First-principles data

We ran OFR2 on the (100) surface of YRuSi in P4/nmm, No. 129 (18.7 Å film) and found that its vacuum work function is 3.68 eV.

When the (11-20) surface of Ni3Au2CuSn6 in P-31m, No. 162 (7.0 Å film) is calculated with r2SCAN, the vacuum work function is 4.23 eV.

When the (100) surface of BaPt2GeBi in P21/m, No. 11 (9.5 Å film) is calculated with r2SCAN, the vacuum work function is 3.44 eV.

We ran SOGGA on the (100) surface of LaAu2In2 in I4/mmm, No. 139 (8.7 Å film) and found that its vacuum work function is 3.99 eV.